r2SCAN+rVV10 predicts that (0001)-oriented wurtzite ZnO between short-circuited nitrogen-terminated VN(111) electrodes (8-cation-layer film, NaCl-type VN coherently strained to it, single domain, atomically abrupt interfaces, polarization pointing from layer 1 to the last layer) (remark: not checked against measurements; an electrode reconstructed) has a LDOS at EF (cation plane 1) of 0.0087 per eV per cation, a LDOS at EF (cation plane 2) of 0.0019 per eV per cation, a LDOS at EF (cation plane 3) of 0.00068 per eV per cation, a LDOS at EF (cation plane 4) of 0.00019 per eV per cation, a LDOS at EF (cation plane 5) of 0.00012 per eV per cation and a LDOS at EF (cation plane 6) of 0.00054 per eV per cation.